We ran r²SCAN+rVV10//rev-vdW-DF2 on the reaction Al(CH3)3* → Al(CH3)2* + CH3* on Al/Ir-terminated IrAl(110) precovered with 7.8 CH3 per nm² (1.02 nm² cell) (remark: this method puts whole depositions too far uphill; an adsorbed state may be short-lived) and found that its reaction energy (each species adsorbed separately) is 0.60 eV.